DFT results

We ran r2SCAN+rVV10 and r2SCAN on SrCaMgSbP (Cmc2₁, no. 36) and found that its elastic constant (C11) is 99.1 GPa, its elastic constant (C12) is 32.1 GPa, its elastic constant (C13) is 30.4 GPa, its elastic constant (C22) is 70.7 GPa, its elastic constant (C23) is 24.2 GPa and its elastic constant (C33) is 65.0 GPa.